Calculated properties

- hexagonal GaBNP in P-6m2: HSE06@PBE calculated bandgap energy 0.63 eV
- cubic HfSr2GeO6 in Fm-3m, under 5 GPa pressure: GW (G0W0@PBEsol) calculated bandgap energy 6.72 eV
- orthorhombic ZrCs2PAs in Immm: r²SCAN calculated bandgap energy 0.00 eV
- SbO2F in P42/mmc: GGA-PBEsol calculated bandgap energy 0.00 eV